Simulation summary

* Cs3GaF6 (P-1): PBEsol effective mass of electrons 0.44 m_e
* MgTiN2 (Pmmn): EV93 harmonic average of the effective mass of holes over crystal directions 0.468 m_e
* InAu2AsS4 (P1), P = 2 GPa: PBEsol (remark: doubtful) εs 18.7
* Ti2TaMo2 (R-3m): MACE-MPA-0 (machine-learned potential) frequency of the lowest Γ-point optical mode (negative values denote imaginary frequencies) 134.0 1/cm
* Cu2CdSiSe4 (Pmn21), uniaxially strained by +2% along [100]: PET-OMat-S (machine-learned potential) E_strain 1.781 meV atom⁻¹, tension-positive uniaxial stress 1.246 GPa
* HfTaSi2C4 (P3m1): SevenNet-0 (machine-learned potential) volume per atom 12.6 Å3/atom
* KAsF4 (C2): r2SCAN+D3(BJ)-ATM (remark: without LO-TO splitting) highest phonon wavenumber at q = 0 (without LO–TO splitting) 618 1/cm
* Sn5S2Se3 (I4/mmm): HSE06 volume per atom 26.2 Å3/atom
* ZrCoAs (F-43m), -2.4% biaxial strain in the (001) plane: SCAN0 volume per atom 15.2 Å3/atom
* Ga4AlAs3Sb2 (R3m), biaxially strained by +1.2% in the (10-10) plane: PBEsol frequency of the lowest Γ-point optical mode (negative values denote imaginary frequencies) 36.29 1/cm
* Mg3ZnO4 (I-42m): HSE06+BSE binding energy of the lowest zero-momentum exciton 0.529 eV, lowest bright exciton energy 3.842 eV, real part of the complex refractive index at 589 nm with excitonic effects 1.845
* ZnAl2SnN4 (I-4): HISS calculated electronic band gap 4.05 eV
* Hg2AsI2 (P-1): LDA harmonic average of the effective mass of holes over crystal directions 0.565 m_e
* CNGS (Ca3Ga3Si2NbO14): PBEsol volume per atom 12.2 Å3/atom
* half-Heusler HfPtGe (F-43m), +1.2% uniaxial strain along [001]: HSE06 calculated electronic band gap 1.46 eV
* MgSc2HfO6 (R3): mBEEF effective mass of electrons 2.89 m_e